| Compound | Space group | Case | Theory | Remark | Result |
|---|---|---|---|---|---|
| YAlO3 | R-3 | - | HSE06@PBE | - | calculated band gap 6.64 eV |
| hexagonal ZrMoN2 | #187 | - | GGA-PBEsol | - | density 7.111 g/cm³; mean distance to the nearest neighbour 2.092 Å; lattice constant a 3.624 Å; lattice constant c 4.418 Å; mean distance from the Mo site to its 5 nearest neighbours 2.139 Å |
| trigonal CaMg2Sb2 | #164 | ε = +1% along [11-20], all other strain components zero | GGA-PBE | - | calculated band gap 0.72 eV |
| cubic RbGaO2 | #227 | (001) in-plane biaxial strain of +2% | PET-OMat-S (machine-learned potential) | - | volume 19.1 Å³/atom |
| monoclinic VTi3Si2Ge2 | #6 | - | r²SCAN | - | shortest distance from Ge to its first shell of neighbours 2.526 Å; longest distance from Ge to its first shell of neighbours 2.944 Å |
| orthorhombic AuCu3O8 | #38 | - | r2SCAN+rVV10 | - | density of states within about 0.4 eV of the Fermi level 0.491 states/eV per atom |
| WV3Si2Ge2 | Pm | +1.5% shear strain between [010] and [100] | GGA-PBEsol | - | density of states within about 0.2 eV of the Fermi level 0.659 states/eV per atom; energy relative to the unstrained cell 0.026 meV/atom; shear stress 0.077 GPa |
| tetragonal Ca3PbF8 | #123 | - | r²SCAN | - | energy of formation -3.81 eV/atom |
| orthorhombic FePtPdNi | #47 | - | MACE-MPA-0 (machine-learned potential) | - | shear modulus (Hill average) 83.24 GPa; Young's modulus (Hill average) 218.4 GPa |
| rhombohedral RhPt | #166 | (0001) in-plane biaxial strain of -1.6% | GGA-PBEsol | without LO-TO splitting | top optical phonon 233 cm-1 |
| hexagonal Y2AlN3 | #186 | - | SevenNet-0 (machine-learned potential) | - | shear modulus (Hill average) 34.74 GPa; Young's modulus (Hill average) 95.46 GPa; elastic constant C11 174.7 GPa; elastic constant C12 105.8 GPa; elastic constant C13 106.4 GPa; elastic constant C33 152.2 GPa |
| MgHgW2O8 | P2 | - | HSE06@PBE | - | calculated band gap 4.09 eV |
| rhombohedral Ta2Mo2O11 | #166 | pressure: 8 GPa | MACE-MPA-0+D3(BJ) (machine-learned potential) | - | volume 13.3 Å³/atom |
| hexagonal CaCu5 | #191 | - | r²SCAN | - | volume 14.8 Å³/atom |
| ScInN2 | R-3m | at 4 GPa | GGA-PBE | without LO-TO splitting | top optical phonon 579 cm-1 |
| NbRu | P4/mmm | +2.4% uniaxial strain along [110] | GGA-PBEsol | - | density of states within about 0.2 eV of the Fermi level 1.166 states/eV per atom; mean Fermi velocity 4.557 10⁵ m/s; uniaxial stress, positive in tension 3.871 GPa |
| HgSiNP | P3m1 | -0.75% uniaxial strain along [11-20] | GGA-PBE | - | energy relative to the unstrained cell 0.394 meV/atom; uniaxial stress, positive in tension -0.874 GPa |
| tetragonal RuIrNiSi6 | #107 | pressure: 4.5 GPa | GGA-PBEsol | - | density of states within about 0.2 eV of the Fermi level 0.407 states/eV per atom |
| monoclinic ordered Zr0.25Ti0.75Si0.75Ge0.25 | #6 | (001) in-plane biaxial strain of -4.5% | optB86b-vdW | - | calculated band gap 0.00 eV |
| YAg3Si2 | P6/mmm | - | r²SCAN | - | density of states within about 0.2 eV of the Fermi level 0.361 states/eV per atom |
| cubic MoC | #225 | pressure: 3 GPa | PET-OMAD-S (machine-learned potential) | - | volume 10.1 Å³/atom |
| L12 Cu3Ag | Pm-3m | - | PET-OMat-S (machine-learned potential) | without LO-TO splitting | top optical phonon 215 cm-1 |
| monoclinic ordered In0.4Ga0.6P | #5 | - | GGA-PBE | - | longitudinal speed of sound in a polycrystal 5.383 km/s; transverse speed of sound in a polycrystal 3.114 km/s; elastic Debye temperature 362.2 K |
| rhombohedral CuInC2O6 | #148 | (0001) in-plane biaxial strain of +2.25% | PBEsol+D3(BJ) | - | volume 10.4 Å³/atom |